DFT results

first transition state in the aqueous cleavage of the B-O bond of B(OH)F-OSi(OH)3 (a cluster model of borosilicate glass) by F⁻, 3 further explicit waters, etchant at 1 mol/L, associative path; at this point: B-F forms; B3LYP-D4/C-PCM; B–O_LG distance (LG: leaving group) 1.363 angstrom; absolute value of the imaginary frequency 74 cm^-1; incipient B–F bond length 2.270 angstrom; ∠(incoming group···central atom–leaving group) 96 degrees
second intermediate in the aqueous cleavage of the B-O bond of B(OH)2-OB(OH)2 (a cluster model of B2O3) by acid hydrolysis with H3O⁺, 3 further explicit waters, etchant at 1 mol/L, associative path; at this point: adduct; B3LYP-D4/C-PCM; B–O_LG distance (LG: leaving group) 1.563 angstrom